DFT results

compound  symmetry  case  functional  remark  oxygen-17 hyperfine interaction tensor eigenvalue closest to zero [MHz]  ¹⁷O principal hyperfine coupling constant (middle by magnitude) [MHz]  oxygen-17 hyperfine interaction tensor eigenvalue farthest from zero [MHz]  core correction A$_{1c}$ to the ¹⁷O Fermi-contact hyperfine coupling [MHz]
θ-Al$_{2}$O$_{3}$  C2/m  complex formed by a Mg dopant on an Al site and a Si dopant on an Al site ($\mathrm{Mg_{Al}}$–$\mathrm{Si_{Al}}$), charge +1, spin 1/2, on the Al site with 4 O at a mean 1.77 Å and the Al site with 6 O at a mean 1.93 Å, about C1 symmetry, nucleus: O with 3 Al at 1.77 to 1.90 Å, 3.09 Å from the atom with the most spin  HSE06  HSE06, which gave the structure, may spread the hole too far  0.95  1.02  -11.6  3.29
monoclinic HfO2  P21/c  Nb on Hf's site next to interstitial O, charge -2, spin 1/2, about C1 symmetry, nucleus: O with 1 Nb at 2.03 Å, 3 Hf at 2.11 to 2.82 Å and 1 O at 2.31 Å, 2.03 Å from the atom with the most spin  HSE06  -  4.09  5.91  -7.07  1.16